First-principles data

formula & space group & case & functional & remark & result \\
\hline
Ni$_{2}$AgCu$_{3}$ & Pm & +1.2% equibiaxial strain in (001) & DFT-PBEsol & - & lattice constant a 4.468 Å; lattice constant b 2.623 Å; lattice constant c 6.212 Å; density 9.488 g/cm³; mean distance to the nearest neighbour 2.495 Å; shortest distance from Cu to its first shell of neighbours 2.459 Å \\
GeSiO4 & P-421m & - & DFT-PBEsol & - & electron effective mass 0.34 m_e \\
TaNbMo$_{2}$P$_{4}$ & Imm2 & - & PET-OMat-S (machine-learned potential) & without LO-TO splitting & highest zone-center phonon 430 cm-1 \\
h-boron nitride & P6$_{3}$/mmc & uniaxial [1$\bar{1}$00] strain of +1% & vdW-DF-cx & - & energy relative to the unstrained cell 2.273 meV/atom; uniaxial stress, positive in tension 8.225 GPa \\